formula  space group  case  theory  remark  result
WMoN2  P3m1  (11-20) surface, 5.9 Å film  DFT-r2SCAN  -  surface formation energy 1.33 J m-2
SnCuO2  -  ultrathin sheet  DFT-r2SCAN  doubtful  WF 5.09 eV
ordered In0.5Ga0.5N  P3m1, no. 156  neutral indium vacancy, -1% biaxial strain in the (0001) plane of the ordered structure, 36-atom supercell, referenced to the pure elements  PET-OMat-S+D3(BJ) (machine-learned potential)  -  energy of formation 6.20 eV
GdRuPdSi2  I-4m2, no. 119  -  DFT-PBE  -  density of states within about 0.4 eV of the Fermi energy 0.547 states/eV per atom; electron spin polarization in an energy window around EF -12.84 %; maximum site-projected spin moment 6.986 Bohr magnetons
ordered Hf0.6Zr0.4N  R-3m, no. 166  -  DFT (LDA)  -  density of states within about 0.4 eV of the Fermi energy 0.315 states/eV per atom
ordered ZnS0.8Te0.2  I-4m2, no. 119  -  DFT-PBE  -  direction-averaged hole mass mh (harmonic mean) 0.471 m_0; G_VRH 29.85 GPa; Young's modulus (Voigt–Reuss–Hill average) 77.55 GPa; elastic stiffness coefficient c11 114.5 GPa; elastic stiffness coefficient c12 29.17 GPa
Ca2Sn  Pnma  (001) surface, 9.6 Å film  DFT-PBE  -  surface formation energy 0.92 J m-2
NaSbSSe (11-20)  R3m, no. 160  10.2 Å thick film  HSE06@PBE  -  calculated min. direct gap 1.625 eV
Hf3Si3N8  R3  neutral Hf vacancy, 28-atom cell  DFT-PBEsol  -  average outward relaxation of the first-neighbor shell around the defect 0.054 Å; maximum change in position of a host atom 0.384 Å
GeSiO4  Cmmm  neutral F interstitial, 24-atom cell  PBE0  doubtful  calculated widest DOS gap near the Fermi level EF 4.377 eV
ordered MoS0.5Se1.5  Cm, no. 8  -  DFT (LDA)  -  calculated band gap Eg 0.66 eV
6H-CdI2  P-3m1  sheet, 2 layers  DFT (LDA)  -  cleavage energy 0.13 J m-2